Calculated properties

Task: estimate the DFT-r2SCAN result for Cr$_{5}$Si$_{3}$(321) (space group I4/mcm).
Answer: vacuum work function 4.53 eV

Q: What does DFT-r2SCAN give for TcO2 (space group P42/mnm)?
A: The crystal density is 6.50 g/cm3, the formation energy ΔE$_{cp}$ relative to the most competing phases is -235 meV/atom and the cohesive energy per atom is 5.64 eV per atom.
In experiments on TcO2 (P21/c), the density is 6.9 g/cm³.

Q: What does PBEsol+DMFT at 600 K with a fixed double counting, paramagnetic give for Cr$_{4}$InGeC$_{2}$ (space group P6$_{3}$/mmc) (double counting: fixed, bands: pbesol, kelvin: 600)?
A: The DMFT spectral gap in the paramagnetic state is 0.0 eV, the DMFT mass enhancement is 1.91, the Sommerfeld parameter γ per f.u. in dynamical mean-field theory (DMFT) is 42.2 mJ/(mol K²), the DMFT long-time local moment along one axis in the paramagnetic state, maximum over sites is 0.96 μ_B and the largest equal-time local moment ⟨m_z²⟩^(1/2) from dynamical mean-field theory (DMFT) is 2.23 μ_B.

Q: What does r2SCAN+U give for V$_{4}$O$_{5}$ (space group I4/m)?
A: The largest atomic magnetic moment is 1.78 μ_B, the μ_0M_s is 0.00 T and the energy change from FM to the most stable non-FM ordering is -214 meV per magnetic atom.